{"compound": "amorphous InGaZnO4 with 6.9 OH per nm²", "system": "reaction O-H* + MoO2Cl2 → O-MoO2Cl* + HCl (first ligand exchange), 1.16 nm² cell", "method": "r²SCAN+rVV10", "remark": "one patch of a glass that a learned potential made", "Bader charge of the reacting O atom at the transition state [e]": -1.18, "Bader charge of the reacting H atom at the transition state [e]": 0.49, "Bader charge of the reacting Mo atom at the transition state [e]": 2.63, "Bader charge of the reacting Cl atom at the transition state [e]": -0.56}
{"compound": "a-InGaZnO (In:Ga:Zn = 3:2:1)", "system": "O atom (bonded to 3 In; 3.08 Å from the defect) at an O vacancy holding one H (charge +1; as H on metal; the missing O was bonded to 2 In, 1 Ga and 1 Zn; nearest metals Ga at 1.9 Å, Zn at 2.5 Å, In at 2.7 Å, In at 3.1 Å and In at 3.6 Å)", "method": "r²SCAN", "remark": "not checked against measurements; a learned potential made the glass; without the cell's charged background, about 0.2 eV higher per unit of positive charge; with the core hole its sign may differ", "initial-state O 1s binding-energy shift (relative to its element's mean in the defect-free film) [eV]": -0.35, "initial-state O 1s binding-energy shift (relative to the same atom without the defect) [eV]": 0.16}